Computed values

| Compound | Symmetry | Functional | Formation energy [eV/atom] |
|---|---|---|---|
| CoLa6Mg2Ru | #225 | r²SCAN | -0.12 |
| Ga4Pd3RhSr2 | #115 | r²SCAN | -0.75 |
| Nb3RuB7 | Cmcm | r²SCAN | -0.61 |
| AsF10HPb2 | #2 | r²SCAN+rVV10 | -2.41 |
| IrNi2Zn8 | #12 | r²SCAN | -0.20 |
| α-Tl2TeO3 | Pban | r²SCAN+rVV10 | -1.02 |
| Al3HfNi4 | #166 | r²SCAN | -0.61 |
| Co2F7Na2 | #12 | r²SCAN+U | -2.54 |
| B3CsS5 | #19 | r²SCAN | -0.76 |
| Ag3Br6CeI2 | #12 | r²SCAN+rVV10 | -0.89 |
| RbLuZnS3 | Cmcm | r²SCAN+rVV10 | -1.74 |
| Ni4Sc5Zr | #123 | r²SCAN | -0.36 |